* GaO3Sm (Pnma, no. 62): DFT-r2SCAN (remark: 4f moments left out) magnetic moment 0.00 μB/atom
* S2SeZn3 (Fdd2, no. 43): r2SCAN+rVV10 magnetic moment 0.00 μB/atom
* Ba3Mo2O7 (I4/mmm, no. 139): r2SCANh magnetic moment 0.00 μB/atom
* Ga2OY4 (Cmce, no. 64): DFT-r2SCAN magnetic moment 0.00 μB/atom